Simulation summary

r²SCAN+SOC run on IrAsP [#14], mobile holes (h⁺) (remark: The undoped crystal's own electrons and holes change the coefficient by 10 μV/K or more up to 10¹⁸ per cm³ at 900 K, and the second set's often at heavier doping and lower temperature too. Those values hang on the gap, and on giving electrons and holes the same relaxation time. r2SCAN usually makes a gap too narrow. HSE06 gives these bands a gap of 1.30 eV) finished: Seebeck coefficient S at T = 300 K and doping concentration 1e+18 cm⁻³ = 448 μV/K, Seebeck coefficient S at T = 300 K and doping concentration 1e+19 cm⁻³ = 257 μV/K, Seebeck coefficient S at T = 300 K and doping concentration 1e+20 cm⁻³ = 114 μV/K, Seebeck coefficient S at T = 300 K and doping concentration 1e+21 cm⁻³ = 57 μV/K
HSE06+SOC run on NaVO2F2 [#4], mobile holes (h⁺) finished: maximum PF/τ at 300 K = 36 ×10¹⁰ W/(m K² s), maximum PF/τ at 600 K = 50 ×10¹⁰ W/(m K² s), maximum PF/τ at 900 K = 54 ×10¹⁰ W/(m K² s)
r²SCAN+U+rVV10 run on C4H6Mn2O6 [P21/c] finished: F_vib(50 K) = 171 meV atom⁻¹, F_vib(100 K) = 169 meV atom⁻¹, F_vib(200 K) = 163 meV atom⁻¹, F_vib(298 K) = 151 meV atom⁻¹, F_vib(600 K) = 90 meV atom⁻¹, F_vib(1000 K) = -32 meV atom⁻¹
HSE06+SOC run on β-gallium(II) selenide [#194] finished: ratio of a-axis electrical conductivity to relaxation time at 900 K without doping = 6.4e-05 ×10¹⁸ per Ω m s, intrinsic c-axis conductivity normalised by the relaxation time τ at 900 K = 0.00012 ×10¹⁸ per Ω m s
r2SCAN run on K3Ca2RuO6 [#12], at 300 K finished: phonon thermal conductivity along the a axis = 6.2 W/mK, LTC along the b-axis = 5.2 W/mK, c-axis lattice thermal conductivity = 5.2 W/mK
r2SCAN run on NaCrSeS [#160], at 600 K finished: phonon frequency at which cumulative κ_lat reaches 50% of the total = 88 cm^-1, phonon frequency at which cumulative κ_lat reaches 90% of the total = 151 cm^-1
r²SCAN+rVV10 and r²SCAN run on CdZnSe2 [#115] finished: electron Fröhlich coupling constant = 0.376, electron-polaron binding energy Eb = 10 meV, e⁻ polaron eff. mass = 0.12 m0, Frohlich coupling strength for holes = 0.816, hole polaron binding energy = 23 meV, m* (hole polaron) = 0.63 m0
r2SCAN run on SrPdF4 [#140] finished: F_vib(50 K) = 45 meV atom⁻¹, F_vib(100 K) = 43 meV atom⁻¹, F_vib(200 K) = 28 meV atom⁻¹, F_vib(298 K) = 5 meV atom⁻¹, F_vib(600 K) = -108 meV atom⁻¹, F_vib(1000 K) = -314 meV atom⁻¹